According to RPBE//rev-vdW-DF2, CHCHNH2(a) → CHCHNH(a) + H(a) on the Al-terminated (100) face of NiAl (remark: not checked against measurements) has a reaction energy with each species adsorbed separately of -0.38 eV.
At the r2SCAN+rVV10//rev-vdW-DF2 level, the reaction Ru(Cp)* → Ru* + (Cp)* on Al-terminated RuAl(100) precovered with 7.4 Al per nm² (supercell area of 1.07 nm²) (remark: this method puts whole depositions too far uphill) shows a reaction energy with each species adsorbed separately of 1.99 eV.
According to rev-vdW-DF2, the reaction Hf(cyclo[CCHCHCHCH])(CH3)2(Cp)* → Hf(CH3)2(Cp)* + cyclo[CCHCHCHCH]* on Hf/N-terminated HfN(100) (remark: this method puts whole depositions too far uphill) has a reaction energy with each species adsorbed separately of 0.36 eV.
At the rev-vdW-DF2 level, CH3OH* dissociation to CH3O* + H* on CH3/Ru(0001) with 5.9 CH3 species/nm² (supercell area of 1.02 nm²) (remark: not checked against measurements) shows a reaction energy with each species adsorbed separately of -0.55 eV.
According to r2SCAN+rVV10//rev-vdW-DF2, the reaction Hacac* → acac* + H* on Al/Cu-terminated η2-CuAl(001) (axes b < c < a) (Hacac: acetylacetone (enol), acac: acetylacetonate) (remark: not checked against measurements) has a reaction energy with each species adsorbed separately of -0.20 eV.
At the RPBE//rev-vdW-DF2 level, Rh(CH2CHCH2)2* → Rh(CH2CHCH2)(CH2CHCH)* + H* on Rh(100) (remark: this method puts whole depositions too far uphill) shows a reaction energy with each species adsorbed separately of -0.09 eV.
At the optB88-vdW//rev-vdW-DF2 level, the surface reaction PtF(ads) + H(ads) → Pt(ads) + HF(ads) on Pt(111) (remark: this method puts whole depositions too far uphill) shows a reaction energy with each species adsorbed separately of 0.38 eV.
At the RPBE//rev-vdW-DF2 level, the surface reaction SiClN(CH3)2* → N(CH3)2* + SiCl* on tetragonal MoSi2(110) (Mo/Si termination) (remark: not checked against measurements) shows a reaction energy with each species adsorbed separately of 0.22 eV.
At the optB88-vdW//rev-vdW-DF2 level, the reaction Hf(N(CH3)2)2(Cp)* → Hf(N(CH3)2)(Cp)* + N(CH3)2* on Si-terminated HfSi(210) (axes b < c < a) (remark: this method puts whole depositions too far uphill) shows a reaction energy with each species adsorbed separately of 0.43 eV.
At the RPBE//rev-vdW-DF2 level, CH3NH2* → CH3* + NH2* on Si-terminated Mo5Si3(110) (remark: not checked against measurements) shows a reaction energy with each species adsorbed separately of -0.93 eV.
According to RPBE//rev-vdW-DF2, C2H5* → CH3CH* + H* on the Al-terminated D0₂₃ ZrAl3(110) surface (remark: not checked against measurements) has a reaction energy with each species adsorbed separately of 0.02 eV.
At the r2SCAN+rVV10//rev-vdW-DF2 level, the reaction SiH3CH3* → SiH2CH3* + H* on Ni-terminated δ-Ni2Si(100) (axes b < a < c) precovered with 13.4 Si per nm² (1.05 nm² cell) (remark: not checked against measurements; the surface itself rearranges) shows a reaction energy with each species adsorbed separately of -1.84 eV.
At the r2SCAN+rVV10 level, the reaction O-H* + O-TiI3* → (O)2TiI2* + HI (later ligand exchange; following O-H* + TiI4 → O-TiI3* + HI; the grafted Ti is bonded to one O and one OH of the surface) on amorphous SiO2 with 4.1 OH per nm² (1.45 nm² cell) (remark: not checked against measurements; one patch of a glass that a learned potential made) shows a reaction energy to the separated products of 0.44 eV, a reaction energy to the adsorbed products, before desorption of 0.17 eV and a product desorption energy of 0.27 eV.
At the optB88-vdW//rev-vdW-DF2 level, the dissociation of adsorbed SiH3CH3 into adsorbed CH3 and SiH3 on the Si-terminated CoSi2(111) surface precovered with 16.1 silicon atoms per nm² (supercell area of 1.12 nm²) (remark: not checked against measurements) shows a reaction energy with each species adsorbed separately of -0.99 eV.
According to optB88-vdW//rev-vdW-DF2, the decomposition of surface-bound NH3 to surface-bound NH2 and H on Mo(321) with 7.2 coadsorbed Cl atoms per nm² (supercell area of 1.11 nm²) (remark: not checked against measurements) has a reaction energy with each species adsorbed separately of -0.62 eV.
At the r2SCAN+rVV10 level, the reaction SiH2Cl* → SiH2* + Cl* (decomposition of an adsorbed fragment; the group's Cl moves to a surface Si atom that is three or more bonds from its site, and its Si atom bonds to a surface Si atom that is two bonds from its site) at the two atoms of one dimer (Si-SiH2Cl and Si-Cl) on otherwise bare Si(001)-2×1 with one P atom in the nearest like top site that isn't bonded to the site (2.36 nm² supercell) (remark: not checked against measurements; a state with two lone dangling bonds may have a lower, spin-polarized form; its electronic state is in doubt; the reference surface relaxed to a lower form) shows an energy of reaction of -0.61 eV.